Calculated properties

According to r2SCAN+U, tetragonal CrO₄Rh (space group I4₁md) has a Re ε_r at 633 nm wavelength of 2.9 and an imaginary part of the relative permittivity at 633 nm of 4.2.